Compound	Space group	Case	Method	Remark	E<sub>vac</sub> − E<sub>CBM</sub> [eV]
AcTlI	-	neutral I vacancy in a sheet, 24-atom cell	hybrid DFT (HSE06)	doubtful	3.36
ScTiTaO6	P42nm	(100) surface, 4.7 Å film	hybrid DFT (HSE06)	-	3.95
Mo1 Nb1 S3 Se1	#8	sheet, 1 layer	HSE06+D3(BJ)	doubtful: this k-mesh is coarse for a metal	5.76
B2PSb	R3m	(11-20) surface, 3.5 Å film	DFT (LDA)	-	4.30
Mg2 Si1	#225	(111) surface, 14.6 Å film	DFT (r2SCAN)	-	2.64
Ge1 In1 S3	#12	sheet, 1 layer	rVV10	-	5.06
Ta3O7F	Cmmm	(010) surface, 16.0 Å film	hybrid DFT (HSE06)	-	2.76
PbZnTe2	P3m1	sheet, 1 layer	HSE06+D3	doubtful	4.03
HgZn3S3Te	P3m1	(11-20) surface, 6.0 Å film	DFT (PBEsol)	-	3.93
B1 O3 Sb1	-	point defect P<sub>Sb</sub> in a sheet, 1 in 6	DFT (LDA)	doubtful	2.89
F3 Ge1 K1	-	(100) film, about 14 Å thick (on the ordered crystal's own axes)	HISS	-	1.29
Fr2 Se3	#36	(110) surface, 13.0 Å film	r2SCAN+D3(BJ)	-	2.47
Hf2 S3 Se1	-	sheet	HSEsol	-	4.93
PbCdBr2I2	C2/m	sheet, 2 layers	N12	-	3.61
3R-ScAgO<sub>2</sub>	-	(11-20) surface, 6.4 Å film	optB88-vdW	-	3.02
Se4 Sn1 Zr1	-	sheet	TASK	-	5.33